We ran hybrid DFT (HSE06) on a (11-20)-oriented AlHPRb surface (P63mc) (film thickness 9.9 Å) and found that its γ_surf is 0.48 J/m².